Computed values

Task: estimate the PET-OMat-S (machine-learned potential) result for a neutral titanium-on-magnesium antisite defect (Ti_Mg) in MgTi5 (No. 187) (Ti-rich limit, 24-atom supercell).
Answer: defect formation energy 0.31 eV

Task: estimate the rVV10 result for a neutral sulfur-on-tellurium antisite defect (S_Te) in MoVS3Te (No. 187) (pure-element reservoirs, 36-atom supercell).
Answer: defect formation energy -1.64 eV

Q: What does r2SCAN give for a neutral vacant selenium site (Va_Se) (next to 1 Ge, 2 In and 1 Sn) in SnGeIn4Se8 (No. 160) (pure-element reservoirs, 28-atom supercell) (remark: doubtful: it includes the strain energy of another functional's geometry)?
A: The defect formation energy is 1.03 eV.

Task: estimate the PET-MAD-S 1.6 (machine-learned potential) result for a neutral vacant sodium site (Va_Na) in NaTl3Br4 (No. 65) (pure-element reservoirs, 32-atom supercell).
Answer: defect formation energy 2.96 eV